Simulation summary

Zr8O3N2 in C2/m, #12; r²SCAN; density 6.93 g/cm³; energy above competing phases 56 meV/atom; cohesive energy 6.83 eV/atom; states at Fermi level 0.30 per eV per atom